First-principles data

With HSE06+D3(BJ)//r2SCAN+rVV10, we obtain for a 6-atom Ir cluster on the bare m-WO₃(001) surface (lowest-energy structure found, unreacted with the surface) (remark: the same calculation in r2SCAN+rVV10 missed its lab check) an average binding energy per atom of the supported cluster, free-atom reference (positive = bound) of 4.52 eV and a dissociation energy into adsorbed 4-atom and 2-atom clusters of 3.28 eV.
With r2SCAN+rVV10, we obtain for B_Ge in ordered GeSe₀.₂₅S₀.₇₅ [#2] (chemically ordered alloy, 2i lattice site, coordination shell of 2 S and 1 Se with mean radius 2.47 Å) a closest boron–sulfur distance, charge state +1 of 1.81 angstrom, a B displacement from the ideal lattice site, charge state +1 of 1.13 angstrom, a closest boron–sulfur distance, charge state -1 of 1.88 angstrom and a B displacement from the ideal lattice site, charge state -1 of 1.56 angstrom.
Calculations on interstitial H near the Al₂O₃/Al₀.₂₅Ga₀.₇₅N(0001) interface (5.0 Å into the Al0.25Ga0.75N from interface 2, the N face, (000-1), of Al0.25Ga0.75N against Al2O3, bonded to 1 N at charge +1, bonded to 2 Al + 1 Ga at charge -1) with HSE06 (remark: one site in one model; this method missed its lab check) yield an a_iso (1H, atom with the most spin, q = 0) of 1156.3 MHz.
With r2SCAN, we obtain for an O atom (bonded to 2 In and 1 Ga; 2.84 Å from the defect) at an O vacancy holding one H (charge -1; as H on metal; the missing O was bonded to 4 In; nearest metals In at 2.0 Å, In at 2.1 Å, In at 2.3 Å, In at 2.4 Å and In at 3.8 Å) in amorphous InGaO_x (In/Ga = 1/1) (remark: such values missed their lab check; a learned potential made the glass; it may ionize in a larger cell; metals trap two of the electrons, and in HSE06 such forms are almost never as stable as charge +1) a C_Q (e²qQ/h) of ¹⁷O of 5.01 MHz and an electric-field-gradient (EFG) asymmetry η of 0.09.
With HSE06, we obtain for a Si dangling bond (backed by three Si, a centre of the Pb family) with Al in place of the Si near the interface of model 3 of the SiO₂/Si(001) interface (0.9 Å deep in Si, measured from interface 1) (remark: one site in one model; a hybrid's energy for a metal is a doubtful reference; not checked against measurements) a passivation reaction energy (negative if exothermic) exchanging atoms with fcc Al and Si (Fermi level at mid-gap of Si) of 0.02 eV.
With r2SCAN with HSE06 band edges, we obtain for Asᵢ in ordered Mg₀.₂₅Zn₀.₇₅Se [#215] (ordered alloy) (remark: a lower state may be missing; the guest may have taken a host atom's site; an unsure finite-size correction; the host's gap may be too narrow) a trap level E_t − E_v (+/3+) of 0.38 eV and a trap depth E_c − E_t (+/3+) of 2.26 eV.
With r2SCAN ΔSCF on r2SCAN+rVV10 geometries, we obtain for an O atom (in C5HF6O2; bonded to C, and to Y of the surface; one of 2 alike) of reacted hexafluoroacetylacetone (enol) (split into C5HF6O2 (on Y) and H (on O)) on hydroxylated bixbyite Y₂O₃(111) surface with 3.1 bridging OH groups per nm² (0.52 nm⁻² coverage) (remark: not checked against measurements; other products may be lower; less sure, as electrons probably drifted into a level that the hole pulls down) a shift in O 1s binding energy from O bonded to C in gaseous Hhfac of -2.67 eV and a final-state (screening) contribution to the O 1s core-level binding-energy shift relative to O bonded to C in gaseous Hhfac of -1.28 eV.
Calculations on a free-standing 1.34 nm thick (0001) film of Re [P63/mmc] (6 atomic layers) with r2SCAN (remark: not checked against measurements) yield an energy ΔE above the bulk crystalline phase (T = 0 K) of 0.375 eV per atom and an energy relative to bulk, normalised to the nominal surface area (T = 0 K) of 2.73 J/m².
Calculations on Ta(CH₃O)₅* dissociation into Ta(CH₃O)₄* + CH₃O* on the nitrogen-terminated (101̄1) surface of ε-TaN with optB88-vdW//rev-vdW-DF2 (remark: this method puts whole depositions too far uphill) yield a reaction energy E_rxn, non-interacting separate adsorbates of -1.33 eV.
With r2SCAN+rVV10 + transition-state theory with a kT/h prefactor, we obtain for V_O near the GeO₂/Ge(001) interface (2.1 Å into the amorphous GeO2 from interface 1, total charge 0, reaction: Ge-Ge + HF → Ge-F + H-Ge) (remark: one path at one site in one model; the reactants have a lower arrangement; not checked against measurements) an order of magnitude, log10(k/s⁻¹), of the forward rate with zero-point vibrational energy correction at 125 °C of -10.4 and an order of magnitude, log10(k/s⁻¹), of the forward rate with zero-point vibrational energy correction at 400 °C of -0.7.
With PBEsol, we obtain for Mg-doped wurtzite ZnS with Mg on 4.17% of cation sites (cell relaxed to zero stress, single Zn₄₆Mg₂S₄₈ SQS, lowest-energy polarization inversion path found with no imposed uniformity, 48 f.u.) (remark: not checked against measurements) a ferroelectric switching energy barrier of 77.0 meV per formula unit.
Calculations on near-interfacial H_i defect in an a-Al₂O₃/a-InGa₃Zn₂O₈ stack (within amorphous InGa₃Zn₂O₈, 6.4 Å off interface 1, attached to 1 O in charge state q = +1, to 2 Zn in charge state q = -1, electron chemical potential at the VBM of a-InGa₃Zn₂O₈, H₂ molecules as reference) with r2SCAN (remark: one site in one model; its depth differs with its charge; not checked against measurements) yield a defect formation energy in charge state -1 of 2.66 eV.